DFT results

When an ordered monolayer of the aminosilane C16H34F3NSi (O-H* + R-SiMe2(NMe2) → O-SiMe2R* + HNMe2, R = 12,12,12-trifluorododecyl) on 4H-SiC(0001), with one OH on each top Si atom (3.05 molecules per nm², 1 per cell) is calculated with rev-vdW-DF2 (remark: not checked against measurements; on the hexagonally stacked one of this polytype's two terraces; the reference surface relaxed to a lower form), the reaction energy per molecule relative to the uncoated surface and gas-phase molecules (negative = favorable) is -0.93 eV and the area-normalised energy of reaction between the uncoated substrate and the vapour (negative when exothermic) is -2.8 eV/nm².
We ran DD-r²SCAN on substitutional Mo on the Ga site in β-Ga$_2$O$_3$ (C2/m) (on the Ga site with 6 O neighbours at a mean 2.00 Å, net spin 1 μB at charge +2 and 2 μB at charge +1) (remark: the carrier changes its orbital on the way; such barriers missed their lab check, and real ones can be far lower) and found that its Marcus barrier for electron capture in charge state +2 is 0.89 eV.
We ran ωB97M-V/SMD//B3LYP-D4 on the aqueous cleavage of the Si-O bond of Si(CH=CH2)(CH3)2-OSiH3 (a cluster model of a silylated oxide or low-k film) by HF2⁻ (3 further explicit waters, etchant at 1 mol/L, an alternative to the lowest path found, direct path with no adduct) (remark: this method missed its lab check) and found that its Gibbs free energy barrier at 25 °C (largest rise from the reactants or any preceding minimum) is 79.0 kJ/mol.
We ran r2SCAN meta-GGA on a Zn atom (bonded to 4 O; 3.95 Å from the defect) at an O vacancy (charge +2; the missing O was bonded to 2 Ga and 1 Zn; nearest metals Ga at 2.1 Å, Zn at 2.1 Å, Ga at 2.5 Å, Zn at 2.8 Å and Ga at 3.1 Å) in amorphous Ga-Zn oxide (Ga:Zn = 2:1) (remark: not checked against measurements; a learned potential made the glass; includes a lasting rearrangement of the glass; without the cell's charged background, about 0.2 eV higher per unit of positive charge; with the core hole its sign may differ) and found that its initial-state Zn 1s core-level shift (CLS) from the mean Zn binding energy in the defect-free film is 0.09 eV and its initial-state chemical shift of the Zn 1s XPS binding energy from the same atom's defect-free value is -0.16 eV.